First-principles data

adsorbate-free GaN(10-10), ordered monolayer of the phosphonic acid C6H2F5O3P (R-PO(OH)2 → RPO3H* + H*, R = pentafluorophenyl, H* on a surface anion), packing density 4.06 molecules/nm², 2 per supercell; optB88-vdW on rev-vdW-DF2 geometries (remark: not checked against measurements; protons moved, so the layer isn't quite the equation's product); monolayer formation energy per molecule from the uncoated substrate and the vapor (negative values favorable): -4.94 eV
bare (111)-oriented iridium surface, ordered monolayer of the alkyne C20H38 (R-C≡CH → RCC* + ½ H2, R = octadecyl), packing density 4.49 molecules/nm², 2 per supercell; optB88-vdW on rev-vdW-DF2 geometries (remark: not checked against measurements; a thicker slab probably binds a little more strongly); monolayer formation energy per molecule from the uncoated substrate and the vapor (negative values favorable): -3.50 eV
bare rutile GeO2(110), ordered monolayer of the phosphonic acid C8H19O3P (R-PO(OH)2 → RPO3H* + H*, R = octyl, H* on a surface anion), 3.74 molecules per nm², 2 per cell; r²SCAN+rVV10 on rev-vdW-DF2 geometries (remark: not checked against measurements; sensitive to the slab's thickness; a proton has passed between the heads, so the equation gives their average form); monolayer formation energy per molecule from the uncoated substrate and the vapor (negative values favorable): -3.50 eV
bare Rh(111), ordered monolayer of the phosphonic acid C18H39O3P (R-PO(OH)2 → RPO3* + H2, R = octadecyl), 4.6 molecules per nm², 2 per cell; optB88-vdW on rev-vdW-DF2 geometries (remark: not checked against measurements); monolayer formation energy per molecule from the uncoated substrate and the vapor (negative values favorable): -2.97 eV
bare Al(111), ordered monolayer of the alkyne C8H6 (R-C≡CH → RCC* + ½ H2, R = phenyl), 4.84 molecules per nm², 2 per cell; BEEF-vdW on rev-vdW-DF2 geometries (remark: not checked against measurements; a thicker slab binds a little more weakly); monolayer formation energy per molecule from the uncoated substrate and the vapor (negative values favorable): -0.70 eV
bare (110)-oriented copper surface, ordered monolayer of the thiol C4H10S (R-SH → RS* + ½ H2, R = butyl), packing density 5.58 molecules/nm², 1 per supercell; BEEF-vdW on rev-vdW-DF2 geometries (remark: not checked against measurements; without the metal adatoms that real thiolates bind; a thicker slab binds a little more weakly); monolayer formation energy per molecule from the uncoated substrate and the vapor (negative values favorable): -1.32 eV
adsorbate-free NiAl(110), ordered monolayer of C6H6O (R-OH → RO* + ½ H2, R = phenyl), packing density 4.33 molecules/nm², 2 per supercell; BEEF-vdW on rev-vdW-DF2 geometries (remark: not checked against measurements); monolayer formation energy per molecule from the uncoated substrate and the vapor (negative values favorable): -0.96 eV; Φ_bare: 4.89 eV
bare (111)-oriented silver surface, ordered monolayer of the phosphonic acid C11H23O3P (R-PO(OH)2 → RPO3H* + ½ H2, R = undec-10-enyl), packing density 4.63 molecules/nm², 1 per supercell; r²SCAN+rVV10 on rev-vdW-DF2 geometries (remark: not checked against measurements); monolayer formation energy per molecule from the uncoated substrate and the vapor (negative values favorable): -2.19 eV; Φ_bare: 4.53 eV
bare ZrN(100), ordered monolayer of the carboxylic acid C19H38O2 (R-COOH → RCOO* + ½ H2, R = octadecyl), 3.18 molecules per nm², 1 per cell; r²SCAN+rVV10 on rev-vdW-DF2 geometries (remark: not checked against measurements); monolayer formation energy per molecule from the uncoated substrate and the vapor (negative values favorable): -4.56 eV; Φ_bare: 2.28 eV
bare Ru(10-10), ordered monolayer of the phosphonic acid C4H11O3P (R-PO(OH)2 → RPO3H* + ½ H2, R = butyl), 3.49 molecules per nm², 2 per cell; rev-vdW-DF2 (remark: not checked against measurements); monolayer formation energy per molecule from the uncoated substrate and the vapor (negative values favorable): -2.59 eV; ΔE_rxn per unit area (vs uncoated surface + gas, negative if exothermic): -9.1 eV/nm²; Φ_bare: 5.04 eV
bare rutile TiO2(110), ordered monolayer of the carboxylic acid C12H22O2 (R-COOH → RCOO* + H*, R = undec-10-enyl, H* on a surface anion), packing density 2.61 molecules/nm², 1 per supercell; rev-vdW-DF2 (remark: not checked against measurements; sensitive to the slab's thickness); monolayer formation energy per molecule from the uncoated substrate and the vapor (negative values favorable): -2.46 eV; ΔE_rxn per unit area (vs uncoated surface + gas, negative if exothermic): -6.4 eV/nm²
bare AlN(10-10), ordered monolayer of the carboxylic acid C7H5F9O2 (R-COOH → RCOO* + H*, R = 1H,1H,2H,2H-perfluorohexyl, H* on a surface anion), 2.59 molecules per nm², 2 per cell; optB88-vdW on rev-vdW-DF2 geometries (remark: not checked against measurements); monolayer formation energy per molecule from the uncoated substrate and the vapor (negative values favorable): -5.37 eV